Simulation summary

compound & case & method & result \\
\hline
model of the native oxide film on cobalt, wurtzite CoO(0001) with bridging OH at a surface density of 5.7 nm⁻² & reaction C3H9Si* + H2O → C3H10OSi + H* at a full inhibitor layer of (dimethylamino)trimethylsilane (bound by SiMe3(NMe2) + H* → SiC3H9* + C2H7N; 2.8 per nm²), 1.40 nm² cell & r2SCAN+rVV10 & newly formed H-O bond length in the product 0.96 Å \\
Si(110), with one H on each top Si atom & reaction Si-H* + RuO4 → Si-(RuO4·H)*, 1.25 nm² cell & r2SCAN+rVV10 & newly formed H-O bond length in the product 0.97 Å; newly formed O-Si bond length in the product 1.68 Å \\